Simulation summary

a shorted capacitor of wurtzite Al0.67Sc0.33N (0001) between N-ended VN(111) electrodes, 8 cation planes thick, ordered alloy with zigzag chains of the rarer cation, rock-salt VN strained to fit the film, abrupt single-domain model, at the interface that the polarization points toward by r2SCAN+rVV10 (remark: not checked against measurements; an electrode reconstructed) => Al(film)–V(electrode) contacts per unit interface area 3.6 per nm², minimum Al(film)–V(electrode) interatomic distance d_min 3.10 Å, average Al–V contact length (Al in the film, V in the electrode) 3.10 Å, Sc(film)–V(electrode) contacts per unit interface area 10.9 per nm², minimum Sc(film)–V(electrode) interatomic distance d_min 3.27 Å, average Sc–V contact length (Sc in the film, V in the electrode) 3.28 Å